Computed values

Calculations on tetragonal Sc₂AlN₃ [I4/mmm, #139] with PBEsol yield an elastic constant C33 of 409.4 GPa, an elastic constant C44 of 182.9 GPa, a νH of 0.195, an aggregate compressional wave velocity VP of 10.18 km/s, a vt (polycrystal) of 6.266 km/s and a Debye temperature from elastic constants of 944.8 K.

With PBEsol, we obtain for Ti2NbCN2 [I4mm] an elastic constant C33 of 595.4 GPa, an elastic constant C44 of 159.9 GPa, an isotropically averaged Drude plasma energy of 6.793 eV, an unscreened plasma energy in the basal plane of 7.850 eV, an intraband plasma energy for polarisation parallel to the c axis of 3.896 eV and a directionally averaged resistivity–mean free path product of 8.164 10⁻¹⁶ Ω m².

Calculations on rhombohedral ordered Sc₀.₅Ga₀.₅N [R3̄m, #166] (biaxially strained by -1% in the (0001) plane) with PBEsol yield an elastic constant C33 of 452.4 GPa, an elastic constant C44 of 87.31 GPa, a strain energy of 3.487 meV per atom, a mean in-plane stress (negative in compression) of -5.391 GPa, a νH of 0.290 and an aggregate compressional wave velocity VP of 8.139 km/s.

Calculations on tetragonal Ti₄CN₃ [P4/mmm, #123] with PBEsol yield an elastic constant C33 of 627.7 GPa, an elastic constant C44 of 185.0 GPa, a νH of 0.212, an aggregate compressional wave velocity VP of 10.27 km/s, a vt (polycrystal) of 6.207 km/s and a Debye temperature from elastic constants of 966.8 K.